With r2SCAN meta-GGA, we obtain for the (302) surface of ZnHfTiO5 (Pmma) an E$_{surf}$ of 0.91 J/m^2.

With r2SCAN meta-GGA, we obtain for a (301)-oriented surface of tetragonal Ti$_{4}$Tc$_{4}$Si$_{7}$ (I4/mmm) an E$_{surf}$ of 2.03 J/m^2.